DFT results

We ran transition-state theory on r2SCAN+rVV10 on the reaction Sb(CH3)3(g) → Sb(CH3)2* + CH3* (dissociative adsorption) at two neighbouring rebonded atoms at a step's foot (bare Si and bare Si) on stepped Si(001)-(2×1) with rebonded SB steps, H-terminated except at the reaction site (4.73 nm² cell) (remark: this method missed its lab check on barriers) and found that its common logarithm of the barrier-crossing frequency per free site, in s⁻¹, from the gas at 1 Torr and 400 °C is 1.4, its common logarithm of the barrier-crossing frequency per free site, in s⁻¹, from the gas at 1 Torr and 600 °C is 1.3, its common logarithm of the barrier-crossing frequency per free site, in s⁻¹, from the gas at 1 Torr and 800 °C is 1.3, its common logarithm of the barrier-crossing frequency per free site, in s⁻¹, from the gas at 1 Torr and 1000 °C is 1.3, its log10 k (s⁻¹) for barrier crossing from the adsorbed state, 400 °C is 2.9 and its log10 k (s⁻¹) for barrier crossing from the adsorbed state, 600 °C is 5.1.